| Crystal | Case | Theory | Remark | Result |
|---|---|---|---|---|
| hydroxylated monoclinic ZrO2(-111), with 4.5 bridging OH per nm², carrying the product of O-H* + Ru(EtCp)(dmpd) → O-Ru(EtCp)* + Hdmpd | H2 adsorbed, 1.33 nm² slab cell, gas phase at 10 Pa | transition-state theory on r2SCAN+rVV10 | not checked against measurements; includes a rearrangement of the surface | log10 of the equilibrium site occupancy (fraction of sites) by the intact molecule at 250 °C, neglecting reactions -9.4 |
| amorphous SiO$_{2}$ with 4.1×10¹⁴ OH/cm² | TiBr4 adsorbed on a full inhibitor layer of (dimethylamino)trimethylsilane (bound by SiMe3(NMe2) + H* → SiC3H9* + C2H7N; 2.8 per nm²), 1.45 nm² surface unit cell | r2SCAN+rVV10 | not checked against measurements; one patch of a glass that a learned potential made; the slab has a lower form | adsorption energy for molecular (undissociated) adsorption, negative if favourable -0.47 eV |
| clean W(110) | reaction [C6H5N]H* + Mo(NMe2)4 → [C6H5N]Mo(NMe2)3* + HNMe2 (Mo(NMe2)4 = tetrakis(dimethylamido)molybdenum) at a full inhibitor layer of aniline (bound by aniline → C6H6N* + ½ H2; 2.7 per nm²), 1.48 nm² slab cell, gas phase at 10 Pa | transition-state theory on optB88-vdW//r2SCAN+rVV10 | not checked against measurements; with estimated vibrations | log10(net TOF / s⁻¹) at 150 °C, without competing reactions -11.2; log10(net TOF / s⁻¹) at 250 °C, without competing reactions -10.3; log10(net TOF / s⁻¹) at 350 °C, without competing reactions -9.6 |
| clean Ru(0001) | reaction [C2H3O2]* + CoCp(CO)2 → [C2H3O2]Co(C5H5)(CO)* + CO (CoCp(CO)2 = dicarbonyl(cyclopentadienyl)cobalt) at a full inhibitor layer of acetic acid (bound by AcOH → C2H3O2* + ½ H2; 7.6 per nm²), 1.57 nm² surface unit cell | optB88-vdW//r2SCAN+rVV10 | not checked against measurements | reaction energy before product desorption, relative to the separated reactants 1.46 eV; E(separated products) − E(separated reactants) 1.63 eV |
| aminated monoclinic HfO$_{2}$(001) surface with 3.8 NH$_{2}$ and 3.8 OH groups per nm² (all in bridging sites) | reaction N-H* + HfCl4 → N-HfCl3* + HCl at a full inhibitor layer of butanethiol (bound by BuSH + NH2* → C4H9S* + NH3; 3.8 per nm²), less one molecule per cell,, 1.06 nm² slab cell, gas phase at 10 Pa | transition-state theory on optB88-vdW//r2SCAN+rVV10 | not checked against measurements; an unconfirmed saddle; the slab has a lower form; with estimated vibrations | lg(k/s⁻¹) for the reaction starting from the adsorbed state, 250 °C -7.2 |
| amorphous WO3 with 4.1 OH per nm² (a model of tungsten's native oxide) | tetrakis(dimethylamido)hafnium adsorbed on a full inhibitor layer of butylphosphonic acid (bound by BuPO3H2 + OH* → PC4H10O3* + H2O; 1.4 per nm²), less one molecule per cell,, 1.46 nm² cell | transition-state theory on optB88-vdW//r2SCAN+rVV10 | not checked against measurements; one patch of a glass that a learned potential made; with estimated vibrations | Arrhenius activation energy E$_{a}$,des for desorption of the intact molecule, T = 250 °C 1.45 eV; base-10 logarithm of the rate constant for desorption of the intact molecule in s⁻¹ at 150 °C 5.4; base-10 logarithm of the rate constant for desorption of the intact molecule in s⁻¹ at 250 °C 8.7; base-10 logarithm of the rate constant for desorption of the intact molecule in s⁻¹ at 350 °C 10.9 |
| a-MoO$_{3}$ with 4.1 OH/nm² (Mo native oxide model) | reaction [C2H3O2]* + MoO2Cl2 → Cl* + [C2H3O2]MoO2Cl* at a full inhibitor layer of acetic acid (bound by AcOH + OH* → C2H3O2* + H2O; 4.1 per nm²), 1.46 nm² surface unit cell | ωB97M-V//r2SCAN+rVV10 | not checked against measurements; a structure isn't fully relaxed; from a constrained structure, not a true saddle; one patch of a glass that a learned potential made; the reference layer relaxed to a lower form | energy of the transition state with respect to the separated reactants -0.06 eV; activation barrier from the adsorbed state 0.69 eV |
| bare (100) face of TiN | reaction [C3H4F3S]* + MoO2Cl2 → Cl* + [C3H4F3S]MoO2Cl at a full inhibitor layer of CF3C2H4SH (bound by CF3C2H4SH → C3H4SF3* + ½ H2; 5.6 per nm²), 1.78 nm² slab cell, gas phase at 10 Pa | transition-state theory on r2SCAN+rVV10 | not checked against measurements; in the adsorbed product the ligand only bridges to the surface; other bonds change too; with estimated vibrations | activation energy from the local Arrhenius slope for gaseous product desorption at 400 °C 1.24 eV; log10 of the frequency factor for desorption of the gaseous product in s⁻¹ at 400 °C 21.0; log10 of the desorption rate constant of the gaseous product in s⁻¹ at 400 °C 11.7 |
| bare Co(0001) | reaction HfCpCl3 → Hf(C5H5)Cl2* + Cl* (HfCpCl3 = trichloro(cyclopentadienyl)hafnium), 0.84 nm² cell, gas at 10 Pa | transition-state theory on r2SCAN+rVV10 | this method missed its lab check on sticking probabilities | activation energy for reaction out of the adsorbed state from the Arrhenius equation at 250 °C 0.16 eV; lg(A/s⁻¹) for the forward reaction of the adsorbed reactant, T = 250 °C 12.4; lg(k/s⁻¹) for the reaction starting from the adsorbed state, 250 °C 10.9; base-10 logarithm of the reverse rate coefficient in s⁻¹ at 250 °C 9.1; log10 of the one-way (forward) rate per site in s⁻¹ at 250 °C, with no reverse reaction 4.1 |
| H-passivated Si(100)-2×1 with each dimer atom bonded to one H | reaction Mo(NtBu)2(NMe2)2 → MoC12H30N4(H)* (in which the surface's Si-H bond parts, with what it took from the surface in brackets; Mo(NtBu)2(NMe2)2 = bis(tert-butylimido)bis(dimethylamido)molybdenum), 2.36 nm² surface unit cell | rev-vdW-DF2//r2SCAN+rVV10 | r2SCAN+rVV10 missed its lab check on barriers; from a constrained structure, not a true saddle | activation barrier from the adsorbed state 0.41 eV; energy of the transition state with respect to the separated reactants -0.22 eV |
| Mo(110) with a (2×1) array of threefold-coordinated O adatoms at a coverage of 0.5 ML | tricarbonyl(trimethylenemethane)ruthenium adsorbed, 1.12 nm² slab cell, gas phase at 10 Pa | transition-state theory on optB88-vdW//r2SCAN+rVV10 | not checked against measurements; a lower, reacted state exists | log10 of the equilibrium site occupancy (fraction of sites) by the intact molecule at 250 °C, neglecting reactions -8.4 |
| bare Cu(111) | bis(ethylcyclopentadienyl)ruthenium adsorbed on a full inhibitor layer of octylphosphonic acid (bound by OctPO3H2 → PC8H18O3* + ½ H2; 5.4 per nm²), 1.48 nm² cell, gas at 10 Pa | transition-state theory on optB88-vdW//r2SCAN+rVV10 | not checked against measurements; with estimated vibrations | log10 of the equilibrium site occupancy (fraction of sites) by the intact molecule at 250 °C, neglecting reactions -9.1 |
| bare cubic TaN(100), distorted | reaction MoO2Cl2 → MoOCl2* + O* at a full inhibitor layer of pyridine (bound by pyridine → C5H4N* + ½ H2; 5.2 per nm²), 1.54 nm² cell, gas at 10 Pa | transition-state theory on r2SCAN+rVV10 | not checked against measurements; the ideal slab's distortion is peculiar to this cell; the reference layer relaxed to a lower form; with estimated vibrations | base-10 logarithm of the reverse rate coefficient in s⁻¹ at 400 °C 0.2 |
| 4H-SiC(0001), with one H on each top Si atom | reaction Si-H* + Hf(OtBu)4 → Si-OtBu* + HfH(OtBu)3 (Hf(OtBu)4 = tetrakis(tert-butoxo)hafnium), 1.56 nm² cell, gas at 10 Pa | transition-state theory on rev-vdW-DF2//r2SCAN+rVV10 | this method missed its lab check on sticking probabilities; a lower path may exist; on the hexagonally stacked one of this polytype's two terraces; with estimated vibrations | lg(k/s⁻¹) for the reaction starting from the adsorbed state, 250 °C -20.2 |
| wurtzite CoO(0001) with 5.7 bridging OH per nm² (a model of native cobalt oxide) | reaction O-H* + Ru(cymene)(chd) → O-Ru(cymene)(chd·H)* (Ru(cymene)(chd) = (1,3-cyclohexadiene)(p-cymene)ruthenium), 1.40 nm² slab cell, gas phase at 10 Pa | transition-state theory on HSE06-D3(BJ)//r2SCAN+rVV10 | r2SCAN+rVV10 missed its lab check on sticking probabilities; a lower path may exist; the product can fall back, so it assumes a further step that takes 1 s | log10(net TOF / s⁻¹) at 150 °C, without competing reactions -10.5; log10(net TOF / s⁻¹) at 250 °C, without competing reactions -11.6; log10(net TOF / s⁻¹) at 350 °C, without competing reactions -12.3; log10(net TOF / s⁻¹) at 450 °C, without competing reactions -12.8 |
| bare β-Mo2N(001) versus amorphous HfO2 with 6.7 OH per nm² | initial uptake of tetrakis(dimethylamido)hafnium with no inhibitor, under 10 Pa of precursor | transition-state theory on r2SCAN+rVV10 (no better than guessing on published processes) | this method missed its lab check on sticking probabilities; first steps on ideal surfaces, not a film's selectivity; one patch of a glass that a learned potential made; the slab has a lower form; this approach missed its lab check on selectivity; uptake on Mo2N(001) may be too high | base-10 logarithm of the Mo$_{2}$N(001)-to-HfO$_{2}$ uptake rate ratio at 150 °C 0.0; base-10 logarithm of the Mo$_{2}$N(001)-to-HfO$_{2}$ uptake rate ratio at 250 °C 0.0; base-10 logarithm of the Mo$_{2}$N(001)-to-HfO$_{2}$ uptake rate ratio at 350 °C 0.0 |
| amorphous TiO$_{2}$ with 4.1×10¹⁴ OH/cm² | reaction Ru(acac)2(CO)2 → RuC12H14O6* (in which its C bonds to the surface's O; Ru(acac)2(CO)2 = bis(acetylacetonato)dicarbonylruthenium), 1.46 nm² surface unit cell | HSE06-D3(BJ)//r2SCAN+rVV10 | r2SCAN+rVV10 missed its lab check on barriers; one patch of a glass that a learned potential made | energy of the transition state with respect to the separated reactants -0.26 eV |